{"compound": "BiTi₂O₄", "space_group": "C2/m", "method": "r²SCAN", "density [g/cm³]": 4.93, "energy above competing phases [meV/atom]": 138, "cohesive energy [eV/atom]": 6.00, "states at Fermi level [per eV per atom]": 0.24}